DFT-PBE predicts that ZrHf3Si4 (Pmm2) (at 9 GPa) has an a of 3.837 Å, a cell length b of 7.599 Å, a cell parameter along the c axis of 4.542 Å, a volumetric mass density of 9.265 g cm⁻³, an average distance from each atom to its closest neighbor of 2.697 Å and a shortest Si–neighbor distance in the first coordination shell of 2.694 Å. DFT-PBE predicts that Hf3VN4 (Pm-3m) (remark: doubtful) has an E_f of -1.5 eV/atom. rVV10 predicts that ZrPtAs₂Br₂ (Pm) (on the lattice of ZrPtP2Br2) (remark: doubtful) has a mean density of states in a window of roughly ±0.2 eV centred on E_F of 0.348 states/eV per atom. DFT-PBEsol predicts that Ga6AlP3As4 (R3m) (-1.5% uniaxial strain along [11-20]) has a hole conductivity effective mass (directional harmonic mean) of 0.165 m_e, an energy relative to the unstrained structure of 1.992 meV atom⁻¹ and a uniaxial stress (+ tensile, − compressive) of -1.893 GPa.